DFT results

| Compound | Symmetry | Theory | Magnetic moment [Bohr magnetons per atom] |
|---|---|---|---|
| KTlPaBr₆ (potassium thallium protactinium bromide) | P3̄1c | r²SCAN+rVV10 | 0.11 |
| NaSc3Cl8 | R-3m | r²SCAN+rVV10 | 0.00 |
| Ta7(P2O7)8 | P-1 | r2SCAN | 0.04 |
| MnNi2AgN | P4/mmm | r2SCAN | 0.00 |
| ZrTi₂Zn₃ intermetallic | P4/mmm | r2SCAN | 0.00 |
| Sc₅Mg₄Hf intermetallic | P4/mmm | r2SCAN | 0.00 |
| CsLiUBr6 | P-31c | r²SCAN+U | 0.22 |
| PbV₂Cl₆ (lead vanadium chloride) | P3̄1m | r²SCAN+U+rVV10 | 0.00 |